Simulation summary

| Crystal | Space group | Theory | net spin moment [μB per atom] |
|---|---|---|---|
| K3SiH3S2 | I4cm | HSEsol | 0.00 |